crystal  symmetry  case  method  distance from the Cl atom to its nearest neighbour, Zr (charge +1) [Å]  displacement of the Cl atom from the lattice site (charge +1) [Å]  distance from the Cl atom to its nearest neighbour, Zr (charge -1) [Å]  displacement of the Cl atom from the lattice site (charge -1) [Å]
ZrO2  P42/nmc  Cl on O's site  DD-RSH-CAM  2.43  0.06  2.40  0.29